Relaxed structures from a DFT study of EtSH adsorbed on hydroxylated MgO(111), with 13.1 bridging OH per nm²

They can include metastable forms and reference structures, such as a clean host or a free molecule. Learned potentials proposed many of the starting structures, and made any amorphous part.

A slab (C2H30Mg36O48S), relaxed in r2SCAN+rVV10 with the first 36 atoms held:
117
Lattice="10.2758 0 0 -5.1379 8.8991 0 0 0 30" pbc="T T F"
H 0.854 1.482 5
H 5.992 1.482 5
H 3.423 2.966 5
H 8.561 2.966 5
H 0.854 4.449 5
H 5.992 4.449 5
H -1.714 5.932 5
H 3.423 5.932 5
H 0.854 7.415 5
H 5.992 7.415 5
H -1.714 8.898 5
H 3.424 8.898 5
O 0.855 1.48 5.954
O 5.993 1.48 5.954
O 3.424 2.963 5.954
O 8.562 2.963 5.954
O 0.855 4.446 5.954
O 5.993 4.446 5.954
O -1.714 5.929 5.954
O 3.424 5.929 5.954
O 0.855 7.412 5.954
O 5.993 7.412 5.954
O -1.714 8.896 5.954
O 3.424 8.896 5.954
Mg 2.567 1.48 7.016
Mg 7.705 1.48 7.016
Mg -0.002 2.963 7.016
Mg 5.136 2.963 7.016
Mg 2.567 4.446 7.016
Mg 7.705 4.446 7.016
Mg -0.002 5.93 7.016
Mg 5.136 5.93 7.016
Mg -2.57 7.413 7.016
Mg 2.567 7.413 7.016
Mg -0.002 8.896 7.016
Mg 5.136 8.896 7.016
O 4.28 1.481 8.232
O 9.418 1.481 8.235
O 1.71 2.964 8.236
O 6.849 2.964 8.235
O -0.858 4.447 8.238
O 4.28 4.447 8.234
O 1.71 5.929 8.236
O 6.849 5.929 8.235
O -0.857 7.411 8.236
O 4.28 7.413 8.233
O -3.428 8.897 8.232
O 1.711 8.896 8.233
Mg 0.853 1.479 9.444
Mg 5.992 1.481 9.445
Mg 3.426 2.965 9.445
Mg 5.993 4.447 9.448
Mg 3.424 5.929 9.447
Mg 0.856 7.412 9.447
Mg 5.992 7.413 9.445
Mg -1.715 8.897 9.443
Mg 3.423 8.896 9.445
Mg 8.562 2.965 9.452
Mg 0.853 4.447 9.452
Mg -1.714 5.927 9.452
O 5.134 -0.001 10.652
O 2.568 1.48 10.655
O 7.703 1.478 10.655
O -0.002 2.964 10.667
O 5.136 2.964 10.659
O 2.572 4.446 10.657
O 7.707 4.447 10.666
O 0.002 5.925 10.677
O 5.135 5.93 10.659
O -2.574 7.417 10.65
O 2.567 7.413 10.657
O 5.135 8.896 10.657
Mg 6.847 0 11.867
Mg 4.276 1.481 11.877
Mg 9.416 1.476 11.877
Mg 1.709 2.96 11.859
Mg 6.845 2.963 11.878
Mg -0.859 4.446 11.915
Mg 4.279 4.447 11.882
Mg 1.716 5.935 11.883
Mg 6.845 5.931 11.874
Mg -0.861 7.417 11.867
Mg 4.279 7.413 11.879
Mg -3.427 8.896 11.873
O 0.854 1.485 12.938
O 5.986 1.477 12.94
O 3.41 2.968 12.943
O 8.553 2.954 12.937
O 5.989 4.446 12.941
O -1.728 5.941 12.937
O 3.423 5.931 12.945
O 0.85 7.42 12.939
O 5.992 7.417 12.94
O -1.718 8.896 12.941
O 3.418 8.895 12.94
O 0.867 4.451 12.965
H 0.906 1.389 13.885
H 5.995 1.488 13.894
H 3.47 2.914 13.893
H 8.545 2.886 13.887
H 1.175 4.282 13.852
H 5.983 4.468 13.895
H 3.407 5.951 13.899
H -1.759 6.12 13.875
H 5.995 7.4 13.894
H 0.872 7.57 13.88
H -1.687 8.85 13.893
H 3.434 8.886 13.894
H 0.087 5.69 14.657
H -0.009 2.977 15.166
H -2.02 4.457 15.421
S -0.18 5.895 15.969
C -0.478 3.114 16.143
C -1.241 4.426 16.186
H -1.156 2.271 16.313
H 0.299 3.088 16.907
H -1.723 4.569 17.154

A slab (C2H30Mg36O48S), relaxed in r2SCAN+rVV10 with the first 36 atoms held:
117
Lattice="10.2758 0 0 -5.1379 8.8991 0 0 0 30" pbc="T T F"
H 0.854 1.482 5
H 5.992 1.482 5
H 3.423 2.966 5
H 8.561 2.966 5
H 0.854 4.449 5
H 5.992 4.449 5
H -1.714 5.932 5
H 3.423 5.932 5
H 0.854 7.415 5
H 5.992 7.415 5
H -1.714 8.898 5
H 3.424 8.898 5
O 0.855 1.48 5.954
O 5.993 1.48 5.954
O 3.424 2.963 5.954
O 8.562 2.963 5.954
O 0.855 4.446 5.954
O 5.993 4.446 5.954
O -1.714 5.929 5.954
O 3.424 5.929 5.954
O 0.855 7.412 5.954
O 5.993 7.412 5.954
O -1.714 8.896 5.954
O 3.424 8.896 5.954
Mg 2.567 1.48 7.016
Mg 7.705 1.48 7.016
Mg -0.002 2.963 7.016
Mg 5.136 2.963 7.016
Mg 2.567 4.446 7.016
Mg 7.705 4.446 7.016
Mg -0.002 5.93 7.016
Mg 5.136 5.93 7.016
Mg -2.57 7.413 7.016
Mg 2.567 7.413 7.016
Mg -0.002 8.896 7.016
Mg 5.136 8.896 7.016
O 4.28 1.48 8.234
O 9.418 1.482 8.237
O 1.71 2.963 8.237
O 6.849 2.963 8.234
O -0.857 4.446 8.235
O 4.28 4.447 8.233
O 1.71 5.929 8.236
O 6.848 5.93 8.233
O -0.858 7.412 8.235
O 4.279 7.413 8.234
O -3.428 8.896 8.234
O 1.711 8.896 8.234
Mg 0.852 1.478 9.45
Mg 5.993 1.48 9.447
Mg 3.425 2.963 9.446
Mg 0.854 4.445 9.447
Mg 5.993 4.446 9.445
Mg -1.716 5.928 9.447
Mg 3.426 5.929 9.444
Mg 0.853 7.415 9.445
Mg 5.991 7.413 9.446
Mg -1.715 8.896 9.446
Mg 3.423 8.898 9.45
Mg 8.561 2.965 9.451
O 2.568 1.48 10.656
O 7.706 1.48 10.66
O -0.001 2.969 10.674
O 5.137 2.964 10.657
O 2.573 4.446 10.66
O 7.705 4.449 10.651
O -0.004 5.924 10.665
O 5.135 5.929 10.658
O -2.571 7.414 10.656
O 2.564 7.413 10.656
O -0.003 8.895 10.659
O 5.133 8.896 10.66
Mg 4.276 1.48 11.874
Mg 9.41 1.48 11.899
Mg 1.708 2.954 11.87
Mg 6.849 2.965 11.871
Mg -0.852 4.447 11.891
Mg 4.283 4.446 11.882
Mg 1.703 5.938 11.853
Mg 6.849 5.926 11.87
Mg -0.864 7.415 11.883
Mg 4.275 7.41 11.876
Mg -3.431 8.89 11.876
Mg 1.705 8.898 11.884
O 3.416 0.001 12.94
O 0.854 1.471 12.93
O 5.983 1.486 12.939
O 3.411 2.97 12.949
O 8.553 2.967 12.938
O 5.992 4.446 12.942
O -1.717 5.928 12.938
O 3.401 5.918 12.946
O 0.85 7.41 12.935
O 5.985 7.403 12.939
O 3.417 8.887 12.944
O 0.875 4.444 12.993
H 1.442 4.523 13.759
H 8.541 -0.001 13.898
H 0.922 1.47 13.88
H 6.038 1.476 13.892
H 3.573 2.905 13.887
H 8.471 3.124 13.878
H 6.054 4.449 13.895
H -1.793 5.915 13.889
H 3.506 6.008 13.89
H 0.837 7.349 13.887
H -4.261 7.419 13.892
H -1.692 8.883 13.893
H -0.257 4.438 14.693
H 1.775 2.785 15.341
H -0.613 1.974 15.352
S -0.758 4.295 15.951
C -0.206 2.57 16.173
C 1.304 2.428 16.26
H 1.585 1.38 16.401
H -0.685 2.233 17.094
H 1.703 3.007 17.093

A slab (C2H30Mg36O48S), relaxed in r2SCAN+rVV10 with the first 36 atoms held:
117
Lattice="10.2758 0 0 -5.1379 8.8991 0 0 0 30" pbc="T T F"
H 0.854 1.482 5
H 5.992 1.482 5
H 3.423 2.966 5
H 8.561 2.966 5
H 0.854 4.449 5
H 5.992 4.449 5
H -1.714 5.932 5
H 3.423 5.932 5
H 0.854 7.415 5
H 5.992 7.415 5
H -1.714 8.898 5
H 3.424 8.898 5
O 0.855 1.48 5.954
O 5.993 1.48 5.954
O 3.424 2.963 5.954
O 8.562 2.963 5.954
O 0.855 4.446 5.954
O 5.993 4.446 5.954
O -1.714 5.929 5.954
O 3.424 5.929 5.954
O 0.855 7.412 5.954
O 5.993 7.412 5.954
O -1.714 8.896 5.954
O 3.424 8.896 5.954
Mg 2.567 1.48 7.016
Mg 7.705 1.48 7.016
Mg -0.002 2.963 7.016
Mg 5.136 2.963 7.016
Mg 2.567 4.446 7.016
Mg 7.705 4.446 7.016
Mg -0.002 5.93 7.016
Mg 5.136 5.93 7.016
Mg -2.57 7.413 7.016
Mg 2.567 7.413 7.016
Mg -0.002 8.896 7.016
Mg 5.136 8.896 7.016
O 4.281 1.48 8.234
O 9.418 1.48 8.236
O 1.709 2.963 8.236
O 6.85 2.963 8.236
O -0.858 4.446 8.234
O 4.28 4.447 8.233
O 1.71 5.93 8.235
O 6.85 5.929 8.235
O -0.857 7.413 8.235
O 4.28 7.413 8.235
O -3.427 8.896 8.234
O 1.711 8.896 8.235
Mg 0.857 1.479 9.446
Mg 5.992 1.476 9.445
Mg 3.425 2.965 9.445
Mg 8.563 2.963 9.445
Mg 0.853 4.449 9.449
Mg 5.991 4.45 9.443
Mg -1.711 5.93 9.449
Mg 3.423 5.93 9.448
Mg -4.282 7.415 9.447
Mg 0.855 7.412 9.45
Mg -1.713 8.895 9.448
Mg 3.422 8.894 9.448
O 0 0 10.659
O 2.571 1.481 10.655
O 7.703 1.476 10.665
O -0.01 2.965 10.665
O 5.138 2.966 10.655
O -2.565 4.443 10.661
O 2.57 4.447 10.654
O -0.004 5.926 10.661
O 5.138 5.931 10.657
O -2.57 7.414 10.657
O 2.567 7.412 10.661
O 0 8.896 10.662
Mg 6.844 2.98 11.848
Mg 1.72 0.001 11.884
Mg -0.841 1.48 11.868
Mg 4.287 1.484 11.875
Mg 1.72 2.967 11.87
Mg -0.863 4.438 11.895
Mg 4.282 4.454 11.885
Mg -3.426 5.937 11.875
Mg 1.708 5.926 11.882
Mg -0.857 7.408 11.884
Mg 4.282 7.417 11.876
Mg 1.71 8.892 11.888
O 3.44 0.003 12.942
O 0.867 1.487 12.931
O 3.433 2.965 12.938
O 0.857 4.441 12.931
O 6 4.452 12.931
O -1.716 5.926 12.94
O 3.424 5.942 12.941
O -4.281 7.42 12.939
O 0.858 7.415 12.945
O 8.564 0.017 12.951
O 6.022 1.5 12.951
O 8.551 2.938 13.013
H 8.146 2.404 13.697
H 5.839 1.438 13.886
H 0.86 1.559 13.882
H 3.392 2.978 13.891
H 0.874 4.394 13.886
H 6.072 4.441 13.883
H -1.782 5.919 13.893
H 3.413 5.884 13.894
H 0.811 7.33 13.895
H 5.998 7.404 13.893
H 3.423 8.731 13.887
H -1.749 8.866 13.894
H -1.117 3.876 14.594
H -0.718 1.368 15.278
S -0.802 4.337 15.844
C -0.566 1.592 16.337
H 0.504 1.726 16.504
H 7.869 2.704 16.581
C -1.335 2.839 16.737
H 9.375 0.728 16.919
H -1.19 3.067 17.794

A slab (C2H30Mg36O48S), relaxed in r2SCAN+rVV10 with the first 36 atoms held:
117
Lattice="10.2758 0 0 -5.1379 8.8991 0 0 0 30" pbc="T T F"
H 0.854 1.482 5
H 5.992 1.482 5
H 3.423 2.966 5
H 8.561 2.966 5
H 0.854 4.449 5
H 5.992 4.449 5
H -1.714 5.932 5
H 3.423 5.932 5
H 0.854 7.415 5
H 5.992 7.415 5
H -1.714 8.898 5
H 3.424 8.898 5
O 0.855 1.48 5.954
O 5.993 1.48 5.954
O 3.424 2.963 5.954
O 8.562 2.963 5.954
O 0.855 4.446 5.954
O 5.993 4.446 5.954
O -1.714 5.929 5.954
O 3.424 5.929 5.954
O 0.855 7.412 5.954
O 5.993 7.412 5.954
O -1.714 8.896 5.954
O 3.424 8.896 5.954
Mg 2.567 1.48 7.016
Mg 7.705 1.48 7.016
Mg -0.002 2.963 7.016
Mg 5.136 2.963 7.016
Mg 2.567 4.446 7.016
Mg 7.705 4.446 7.016
Mg -0.002 5.93 7.016
Mg 5.136 5.93 7.016
Mg -2.57 7.413 7.016
Mg 2.567 7.413 7.016
Mg -0.002 8.896 7.016
Mg 5.136 8.896 7.016
O 4.281 1.479 8.238
O 9.418 1.48 8.234
O 1.711 2.963 8.234
O 6.848 2.963 8.235
O -0.858 4.446 8.232
O 4.279 4.447 8.234
O 1.711 5.93 8.234
O 6.848 5.93 8.233
O -0.857 7.415 8.236
O 4.279 7.413 8.234
O -3.427 8.897 8.234
O 1.709 8.896 8.238
Mg 0.855 1.481 9.446
Mg 3.424 2.963 9.449
Mg 8.563 2.962 9.444
Mg 0.854 4.446 9.443
Mg 5.991 4.448 9.444
Mg -1.714 5.93 9.444
Mg 3.424 5.931 9.446
Mg 5.992 7.412 9.444
Mg -1.714 8.897 9.45
Mg 5.992 1.479 9.453
Mg 0.855 7.414 9.45
Mg 3.422 8.896 9.45
O -0.004 5.927 10.649
O 2.567 1.482 10.66
O 7.708 1.48 10.66
O -0.001 2.963 10.658
O 5.133 2.967 10.659
O 2.567 4.446 10.658
O 7.705 4.447 10.653
O 5.135 5.931 10.659
O -2.571 7.411 10.653
O 2.568 7.415 10.661
O -0.001 8.898 10.683
O 5.137 8.896 10.658
Mg 4.275 1.483 11.896
Mg 9.419 1.48 11.879
Mg 1.709 2.966 11.882
Mg 6.852 2.968 11.858
Mg -0.859 4.447 11.871
Mg 4.279 4.448 11.88
Mg 1.711 5.927 11.86
Mg 6.85 5.929 11.874
Mg -0.862 7.407 11.88
Mg 4.282 7.412 11.882
Mg -3.429 8.895 11.863
Mg 1.714 8.893 11.904
O 0.858 1.478 12.939
O 5.996 1.491 12.943
O 3.421 2.968 12.945
O 8.557 2.961 12.939
O 5.993 4.44 12.939
O 0.851 4.452 12.94
O -1.717 5.923 12.938
O 3.42 5.931 12.94
O -4.277 7.413 12.94
O 0.852 7.399 12.943
O -1.722 8.89 12.948
O 3.431 8.897 12.944
H 8.57 0.002 13.897
H 0.84 1.477 13.893
H 6.101 1.713 13.864
H -1.675 3.027 13.889
H 3.41 2.962 13.899
H 0.836 4.473 13.894
H 6.019 4.508 13.89
H 3.417 5.912 13.893
H -1.689 5.954 13.891
H 0.839 7.165 13.868
H -4.264 7.409 13.894
H -1.92 8.84 13.88
H 5.163 0.146 14.731
H 2.12 8.005 15.587
C 0.154 8.868 15.802
H 7.257 0.843 15.913
S -0.747 7.309 16.078
C 1.628 8.795 16.156
H 4.784 0.766 16.347
H 1.78 8.599 17.219
H -0.548 7.223 17.405
